{"formula": "Sc2SnO", "sg": "Pnma", "xc": "r²SCAN+rVV10", "formation energy from the elements [eV per atom]": -2.0}
{"formula": "LuMnSn₂", "sg": "Pbam", "xc": "r²SCAN", "formation energy from the elements [eV per atom]": -0.4}
{"formula": "ZrNb₂N", "sg": "P4/nmm", "xc": "r²SCAN", "formation energy from the elements [eV per atom]": -0.9}
{"formula": "Ba₂PtZn", "sg": "P6₃/mmc", "xc": "vdW-DF-cx", "formation energy from the elements [eV per atom]": -0.5}
{"formula": "alpha-SnO", "sg": "P4/nmm", "xc": "r²SCAN+rVV10", "formation energy from the elements [eV per atom]": -1.2, "experimental value": "formation enthalpy = -68.4 kcal/mol (single crystal, 298 K)"}
{"formula": "Ba₂₄TiMo₇O₄₈", "sg": "P1", "xc": "r²SCAN", "formation energy from the elements [eV per atom]": -2.8}
{"formula": "Y₂InSe", "sg": "P6₃/mmc", "xc": "r²SCAN", "formation energy from the elements [eV per atom]": -1.3}
{"formula": "ScInTe₂", "sg": "R3̄m", "xc": "r²SCANh", "formation energy from the elements [eV per atom]": -1.0}
{"formula": "zincblende TlSb", "xc": "r²SCAN+rVV10", "formation energy from the elements [eV per atom]": 0.1}
{"formula": "K2Lu(CO3)(PO4)", "sg": "P21/m", "xc": "r²SCAN", "formation energy from the elements [eV per atom]": -2.5}
{"formula": "ScAl3N4", "sg": "Cm", "xc": "r²SCAN", "formation energy from the elements [eV per atom]": -1.6}
{"formula": "stannite Cu₂ZnSiTe₄", "xc": "r²SCAN+rVV10", "formation energy from the elements [eV per atom]": -0.2}
{"formula": "NiPSe₃", "sg": "C2/m", "xc": "r²SCAN+rVV10", "formation energy from the elements [eV per atom]": -0.3}
{"formula": "NiRu", "sg": "P4/mmm", "xc": "r²SCAN", "formation energy from the elements [eV per atom]": 0.2}
{"formula": "perovskite YRuO₃", "xc": "r²SCANh", "formation energy from the elements [eV per atom]": -2.5}
{"formula": "Cu₂CdSiTeSe₃", "sg": "Cm", "xc": "HSE06", "formation energy from the elements [eV per atom]": -0.5}